Crystal, Case, Method, Remark, ⁷¹Ga QCC (C_Q) [MHz]
amorphous InGaZnO4, "Ga atom (bonded to 4 O; 3.51 Å from the defect) at an O vacancy (charge +2; the missing O was bonded to 1 Ga and 2 Zn; nearest metals Zn at 2.6 Å, Zn at 2.8 Å, Zn at 2.9 Å, Ga at 2.9 Å and Ga at 3.5 Å)", LAK on r2SCAN geometries, "such values missed their lab check; a learned potential made the glass; the sign means little, as η is near 1", -22.2